DFT results

r2SCAN predicts that a neutral V$_{\mathrm{Y}}$ center in tetragonal BiF$_{2}$O$_{2}$Y (P$\bar{4}$m2) (vs. pure elements, 24 atoms/cell) has an E$_{f}$ of 10.94 eV.
r2SCAN gives a neutral Pt-on-Hf antisite in Hf2Pt9Bi (P4/mmm) (24-atom cell) a mean outward displacement of first-shell atoms from the defect site of 0.008 angstrom and a maximum atomic displacement in the host lattice of 0.224 angstrom.
MACE-MPA-0 (machine-learned potential) predicts that orthorhombic Au$_{5}$InPdSb (Amm2) has an arithmetic mean of the Voigt and Reuss shear moduli of 11.46 GPa, a Hill-averaged Young's modulus of 33.17 GPa, a largest normal-mode wavenumber at the simulation cell's Brillouin-zone center of 126.0 cm⁻¹, a formation energy referenced to the P$\bar{6}$m2 phases of Pd$_{6}$InSb and Au$_{6}$InSb of -11.74 meV per atom, a Poisson's ratio (Voigt–Reuss–Hill average) of 0.448 and a longitudinal wave velocity of the polycrystalline aggregate of 2.885 km s⁻¹.
LDA gives a Ga$_{\mathrm{Cu}}$ center in tetragonal AlCuPt$_{2}$ (P4/mmm) (1 of 8 replaced) a density of states N(E) averaged over approximately E$_{F}$ ± 0.4 eV of 0.218 states/eV per atom.
AM05 predicts that a (001) surface slab of Al$_{3}$Fe$_{4}$ (roughly 10 Å in thickness, corresponding to a {100} face of the cubic parent) has a density of states N(E) averaged over approximately E$_{F}$ ± 0.2 eV of 0.760 states/eV per atom, a spin polarization P close to the Fermi level of -27.78 % and a maximum spin magnetic moment on a single atom of 2.038 Bohr magnetons.
LDA (VWN) predicts that orthorhombic Ge$_{2}$IrNi (Pmc2$_{1}$) has a density of states N(E) averaged over approximately E$_{F}$ ± 0.2 eV of 0.319 states/eV per atom.
r2SCAN+rVV10 predicts that monoclinic ClF$_{7}$Ge$_{2}$Sn (Cm) (remark: doubtful) has a directional harmonic mean hole mass ⟨1/m$_{h}$*⟩⁻¹ of 3.018 m0.
rMS-RPBEl predicts that tetragonal B$_{2}$CrTa$_{2}$ (P4/mbm) has a density of states N(E) averaged over approximately E$_{F}$ ± 0.4 eV of 0.277 states/eV per atom.